Calculated properties

Compound	Symmetry	System	Method	Surface formation energy [J m-2]
Sc2Ni3Be	R-3m	(10-17) surface, no spin	r2SCAN	1.86
La3RhPd	P2_1/c, #14	(10-2) facet	r2SCAN	0.71
Pr2PdGa7	P-4m2	(103) surface	PBEsol	0.99
V5C2	C2/m, #12	(111) facet	r2SCAN	3.03
TlSe-type TlS	-	(301) facet	r²SCAN+rVV10	0.41
CuZn2GaTe4	I-42m	(110) surface	r2SCAN	0.34
D019 Ti3In	-	(0001) facet	r2SCAN	1.86
Cu2HgSiSe3S	Cm, #8	(010) facet	r²SCAN+rVV10	0.63
V2AlN	P63/mmc	(20-21) surface	PBEsol	2.17
Ag2CdSiSe2S2	Pc, #7	(110) facet	r2SCAN	0.26
RhPd2Be3	P-3m1, #164	(10-10) facet	r2SCAN	2.37
LuMgAg	P-62m, #189	(20-21) facet	r2SCAN	1.12